Formula & Symmetry & System & Method & Remark & Result \\
\hline
Pd₂LaGeSb & P4/nmm, No. 129 & - & r2SCAN+SOC & - & average DOS within approximately ±0.2 eV of the Fermi level 0.393 states/eV per atom \\
ThCr2Si2-type Ir₂GdSi₂(100) slab & - & film thickness 8.1 Å & DFT-PBEsol & not the ground state & average DOS within approximately ±0.2 eV of the Fermi level 0.650 states/eV per atom; spin polarisation of the electronic states near the Fermi level -5.27 %; maximum atom-resolved spin moment 6.970 Bohr magnetons \\
CuNb₂ & I4/mcm, No. 140 & - & r2SCAN+SOC & - & average DOS within approximately ±0.2 eV of the Fermi level 0.815 states/eV per atom \\
ScAsTe & - & slab model of the (010) surface, approximately 8 Å thick, indexed in the ordered unit cell, with Sb on the outermost As sites & DFT-r2SCAN & - & average DOS within approximately ±0.2 eV of the Fermi level 0.741 states/eV per atom \\
Mn6Ge2P & P-62m & (10-10) surface, 10.9 Å film & DFT-PBEsol & - & average DOS within approximately ±0.2 eV of the Fermi level 0.993 states/eV per atom; spin polarisation of the electronic states near the Fermi level 15.67 %; maximum atom-resolved spin moment 2.834 Bohr magnetons \\
CrCuAl & P4/nmm & (101) surface, 8.3 Å film & DFT-PBEsol & - & average DOS within approximately ±0.2 eV of the Fermi level 0.607 states/eV per atom \\
CsCl-type thorium monoselenide(110) slab & - & film thickness 20.4 Å & DFT-HSE06 & - & average DOS within approximately ±0.2 eV of the Fermi level 0.622 states/eV per atom \\
CrCuSrAs₂ & I4̄m2, No. 119 & - & DFT-HSE06 & - & average DOS within approximately ±0.2 eV of the Fermi level 0.279 states/eV per atom; spin polarisation of the electronic states near the Fermi level 98.81 %; maximum atom-resolved spin moment 3.417 Bohr magnetons \\
Pd₂Y₇S₂ & - & slab model of the (010) surface, approximately 15 Å thick, indexed in the ordered unit cell, with La on the outermost Y sites & SG4 & - & average DOS within approximately ±0.2 eV of the Fermi level 1.128 states/eV per atom \\
CoMgAs(110) slab & Pnma, No. 62 & film thickness 6.7 Å & DFT-PBEsol & - & average DOS within approximately ±0.2 eV of the Fermi level 0.758 states/eV per atom; spin polarisation of the electronic states near the Fermi level -20.83 %; maximum atom-resolved spin moment 0.966 Bohr magnetons \\
CuNi₂(001) slab & I4₁/amd, No. 141 & film thickness 10.5 Å & r2SCAN+rVV10 & - & average DOS within approximately ±0.2 eV of the Fermi level 0.902 states/eV per atom; maximum atom-resolved spin moment 0.707 Bohr magnetons \\
AlGaAu₂Ca & - & slab model of the (100) surface, ≈8 Å thick, Al → Mg substitution at the outermost Al sites & HSEsol+SOC & - & average DOS within approximately ±0.2 eV of the Fermi level 0.449 states/eV per atom \\
WPt2Ni2 & C2/m & (110) surface, 9.5 Å film & DFT-HSE06 & - & average DOS within approximately ±0.2 eV of the Fermi level 0.489 states/eV per atom \\
AlCuPt & - & slab model of the (110) surface, ≈8 Å thick, Cu → Ag substitution at the outermost Cu sites & DFT (LDA) & - & average DOS within approximately ±0.2 eV of the Fermi level 0.401 states/eV per atom \\
Hf2Ge & I4/mcm & (101) surface, 6.1 Å film & DFT-PBEsol & - & average DOS within approximately ±0.2 eV of the Fermi level 0.953 states/eV per atom \\
ZnPd₅Pt₄ & Pmmm, No. 47 & - & DFT-r2SCAN & - & average DOS within approximately ±0.2 eV of the Fermi level 1.349 states/eV per atom \\
In₄Ba₉(101) slab & I4/m, No. 87 & film thickness 16.2 Å & r2SCAN+SOC & - & average DOS within approximately ±0.2 eV of the Fermi level 1.040 states/eV per atom \\
Pt₂Nb & - & slab model of the (110) surface, ≈10 Å thick, Nb → Ta substitution at the outermost Nb sites & DFT-HSE06 & - & average DOS within approximately ±0.2 eV of the Fermi level 0.428 states/eV per atom \\
Pd₂ZrSb & P6₃/mmc, No. 194 & - & DFT-HSE06 & - & average DOS within approximately ±0.2 eV of the Fermi level 0.463 states/eV per atom \\
ordered Sr₁.₅Ca₀.₅Zn(110) slab & P4mm, No. 99 & film thickness 10.9 Å & DFT-r2SCAN & - & average DOS within approximately ±0.2 eV of the Fermi level 0.981 states/eV per atom \\
Nb₆CN₂(101̄0) slab & P3̄1m, No. 162 & film thickness 9.2 Å & DFT-PBEsol & - & average DOS within approximately ±0.2 eV of the Fermi level 0.687 states/eV per atom \\
Ni₃Co₂Fe₃(110) slab & P4mm, No. 99 & film thickness 6.9 Å & GAM & - & average DOS within approximately ±0.2 eV of the Fermi level 1.131 states/eV per atom; spin polarisation of the electronic states near the Fermi level -69.76 %; maximum atom-resolved spin moment 3.105 Bohr magnetons \\
Nb2RhS6 & C2/m & sheet, 2 layers & rMS-RPBEl & - & average DOS within approximately ±0.2 eV of the Fermi level 0.253 states/eV per atom \\
TiZnBi & I4/mmm & (100) surface, 12.5 Å film & DFT-PBEsol & - & average DOS within approximately ±0.2 eV of the Fermi level 0.814 states/eV per atom \\
MnFeAs & P-62m & (10-10) surface, 5.4 Å film & DFT-r2SCAN & - & average DOS within approximately ±0.2 eV of the Fermi level 0.576 states/eV per atom; spin polarisation of the electronic states near the Fermi level -20.75 %; maximum atom-resolved spin moment 3.712 Bohr magnetons \\
TiW2Mn & P4/nmm & (100) surface, 6.5 Å film & DFT-PBEsol & doubtful & average DOS within approximately ±0.2 eV of the Fermi level 1.116 states/eV per atom \\
MgCoGe & P4/nmm & (100) surface, 17.3 Å film & HISS & - & average DOS within approximately ±0.2 eV of the Fermi level 0.331 states/eV per atom \\
Au2Cu3 & Immm & (001) surface, 14.6 Å film & DFT-r2SCAN & - & average DOS within approximately ±0.2 eV of the Fermi level 0.285 states/eV per atom \\
CoTaTe₂ & P2₁/c, No. 14 & 2D form, 2L & BEEF-vdW & - & average DOS within approximately ±0.2 eV of the Fermi level 0.563 states/eV per atom \\
Cu₂Pd₃(110) slab & P4/mmm, No. 123 & film thickness 7.7 Å & DFT-r2SCAN & doubtful & average DOS within approximately ±0.2 eV of the Fermi level 0.993 states/eV per atom \\
FeLaSi₃(100) slab & I4mm, No. 107 & film thickness 4.1 Å & r2SCAN+rVV10 & - & average DOS within approximately ±0.2 eV of the Fermi level 0.383 states/eV per atom; spin polarisation of the electronic states near the Fermi level -38.07 %; maximum atom-resolved spin moment 2.693 Bohr magnetons \\
CuPt₂Co & R3m, No. 160 & - & DFT-HSE06 & - & average DOS within approximately ±0.2 eV of the Fermi level 0.393 states/eV per atom; spin polarisation of the electronic states near the Fermi level -21.03 %; maximum atom-resolved spin moment 2.283 Bohr magnetons \\